| Formula | Space group | Functional | Total magnetic moment per atom [μ_B/atom] |
|---|---|---|---|
| orthorhombic Li3(CN2)(N3) | Cmme, no. 67 | DFT-r2SCAN | 0.00 |
| CaAgCd | Pnma | DFT-r2SCAN | 0.00 |
| Hf3Ni3Ga | Cmcm | r²SCAN+rVV10 | 0.00 |
| monoclinic NaAsSe2 | Cc, no. 9 | DFT-r2SCAN | 0.00 |